First-principles data

1. Al6 Fe5 (space group C2/m, monoclinic), Cr incorporated on the Fe sublattice (Cr_Fe) (8-fold site), 1 in 15: DFT (PBEsol) electronic DOS in a window of about ±0.4 eV centered on the Fermi energy 0.933 states/eV per atom, spin polarization around the Fermi energy -43.58 %, net spin magnetisation per cell 13.08 μ_B, largest single-site spin moment (m_max) 2.310 μ_B